Simulation summary

formula & space group & functional & result & experimental value \\
\hline
cubic Ti6Sn2N & No. 225 & r2SCAN & theoretical density 6.18 g/cm^3; ΔE vs. competing phases 55 meV atom⁻¹; E_coh 5.09 eV atom⁻¹; N(EF) 0.47 per eV per atom & - \\
hexagonal TiV8Zn3Ga2C4 & No. 187 & r2SCAN & theoretical density 6.29 g/cm^3; ΔE vs. competing phases 48 meV atom⁻¹; E_coh 5.05 eV atom⁻¹; N(EF) 0.41 per eV per atom & - \\
tetragonal La2O2Br & No. 139 & r2SCAN+rVV10 & theoretical density 5.99 g/cm^3; ΔE vs. competing phases 68 meV atom⁻¹; E_coh 6.31 eV atom⁻¹ & - \\
tetragonal Zr2TaNb2Al15 & No. 139 & r2SCAN & theoretical density 4.83 g/cm^3; ΔE vs. competing phases 33 meV atom⁻¹; E_coh 4.75 eV atom⁻¹; N(EF) 0.24 per eV per atom & - \\
tetragonal CaBe2N2 & No. 140 & PBEsol & theoretical density 2.77 g/cm^3; ΔE vs. competing phases -75 meV atom⁻¹ & - \\
hexagonal IrPtBe4 & No. 180 & r2SCAN & theoretical density 11.44 g/cm^3; E_coh 5.27 eV atom⁻¹; N(EF) 0.22 per eV per atom & - \\
cubic TlS (thallium monosulfide) & No. 225 & r2SCAN & theoretical density 8.07 g/cm^3; ΔE vs. competing phases 59 meV atom⁻¹; E_coh 2.80 eV atom⁻¹; N(EF) 0.58 per eV per atom & TlS (tetragonal, I4/mcm): density 7.62 g/cm³ \\
cubic Ba2PbTiO6 & No. 225 & r2SCAN & theoretical density 7.35 g/cm^3; ΔE vs. competing phases 5 meV atom⁻¹; E_coh 5.52 eV atom⁻¹ & - \\